First-principles data

## hydroxylated monoclinic ZrO2(-111) surface (4.5 bridging OH/nm²), surface Zr atom (bonded to 6 O, and to S of the adsorbate; 1.6 Å below the adsorbate-free surface's top heavy atom) beside intact adsorbed PhSH, adsorbate coverage of 0.75 per nm²
HSE06 ΔSCF on r2SCAN+rVV10 geometries results
remark: its lab check passed, but had no case like this; its calibration, in a metal, may not carry over; at best metastable, as a reacted form is lower; less sure for a transition metal in a compound
Zr 3d5/2 binding energy (referenced to the vacuum level of the adsorbate-free surface, calibrated to one measured line): 185.80 eV